Calculated properties

MS-B86bl predicts that the (1 0 0) facet of Sb2 Sn1 Sr2 [P4/mbm, no. 127] (16.4 Å film) (remark: doubtful: it includes the strain energy of another functional's geometry) has a surface energy γ of 0.4 J/m2.
PET-OMat-S (machine-learned potential) gives the (100) surface of IrRhCo2 [I-4m2] (5.4 Å film) a surface energy γ of 2.6 J/m2.
hybrid DFT (HSE06) predicts that the (11-20) facet of S1 Zr2 [P-3m1, no. 164] (14.1 Å film) (remark: doubtful: it includes the strain energy of another functional's geometry) has a surface energy γ of 1.8 J/m2.
hybrid DFT (HSE06) predicts that the (10-10) facet of Ca1 Cd1 Cs2 I6 [P-3m1, no. 164] (21.4 Å film) has a surface energy γ of 0.0 J/m2.
DFT-PBEsol predicts that the (1 1 0) facet of Ag2 Au1 Pt1 [Pmm2, no. 25] (9.2 Å film) has a surface energy γ of 1.2 J/m2.
DFT (r2SCAN) gives the (1 0 0) facet of Mo1 Ta1 [C2/m, no. 12] (7.9 Å film) a surface energy γ of 3.1 J/m2.
DFT (r2SCAN) gives the (11-20) surface of Cr2GaC [R-3m] (7.1 Å film) (remark: doubtful: it includes the strain energy of another functional's geometry) a surface energy γ of 1.9 J/m2.
DFT-PBEsol predicts that the (100) surface of Ga4AlN3P2 [C2] (11.5 Å film) has a surface energy γ of 2.0 J/m2.
PET-OMAD-S (machine-learned potential) gives the (0 1 0) facet of Cd2 Mg1 O3 [Cc, no. 9] (15.6 Å film) a surface energy γ of 1.1 J/m2.
HISS gives the (11-20) surface of Fe2CoNi [R3m] (7.4 Å film) (remark: doubtful: it includes the strain energy of another functional's geometry) a surface energy γ of 1.3 J/m2.
hybrid DFT (HSE06) gives the (1 1 0) facet of Ge1 In2 S1 [I-42d, no. 122] (4.2 Å film) a surface energy γ of 0.3 J/m2.
hybrid DFT (HSE06) predicts that the (1 1 0) facet of Mn1 Ta1 Ti2 [P4/mmm, no. 123] (16.8 Å film) (remark: doubtful: it includes the strain energy of another functional's geometry) has a surface energy γ of 2.5 J/m2.
hybrid DFT (HSE06) gives the (11-20) facet of ordered Mg0.25Hg0.75Te [R3m, no. 160] (4.6 Å film) (remark: doubtful: it includes the strain energy of another functional's geometry) a surface energy γ of 0.1 J/m2.
DFT-PBEsol gives the (0 1 0) facet of Cd2 Hg1 Te3 [Cc, no. 9] (20.7 Å film) a surface energy γ of 0.2 J/m2.
DFT-PBEsol predicts that the (0 0 1) facet of Te [Pm-3m, no. 221] (6.5 Å film) has a surface energy γ of 0.3 J/m2.
DFT (LDA) predicts that the (11-20) facet of Mo1 N2 [P-6m2, no. 187] (8.7 Å film) (remark: doubtful: it includes the strain energy of another functional's geometry) has a surface energy γ of 3.7 J/m2.
DFT-PBEsol predicts that the (010) surface of Ag2HgGeSe3Te [Cm] (4.2 Å film) has a surface energy γ of 0.4 J/m2.
HSEsol predicts that the (1 1 0) facet of Ca1 Pt2 Y1 [Fm-3m, no. 225] (12.1 Å film) (remark: doubtful: it includes the strain energy of another functional's geometry) has a surface energy γ of 1.0 J/m2.
DFT (r2SCAN) predicts that the (0 1 0) facet of Ga3 N1 P2 [Imm2, no. 44] (5.5 Å film) has a surface energy γ of 1.1 J/m2.
PET-OMat-S (machine-learned potential) gives the (1 1 0) facet of Co1 Ni2 Pd1 [P4/mmm, no. 123] (5.4 Å film) a surface energy γ of 2.0 J/m2.
r²SCAN+rVV10 gives the (10-10) facet of Al2 Ga3 In1 N6 [P31m, no. 157] (14.5 Å film) a surface energy γ of 2.4 J/m2.
PBEsol+U gives the (10-10) facet of Cs1 I3 V1 [P63/mmc, no. 194] (13.8 Å film) (remark: not the ground state; doubtful: it includes the strain energy of another functional's geometry) a surface energy γ of 0.1 J/m2.
PBEsol+D3 predicts that the (0 0 1) facet of Ag2 S1 [P212121, no. 19] (7.1 Å film) (remark: doubtful: it includes the strain energy of another functional's geometry) has a surface energy γ of 0.8 J/m2.
DFT (LDA) predicts that the (0 1 0) facet of Au3 Ge2 [P-1, no. 2] (21.0 Å film) (remark: doubtful: it includes the strain energy of another functional's geometry) has a surface energy γ of 1.0 J/m2.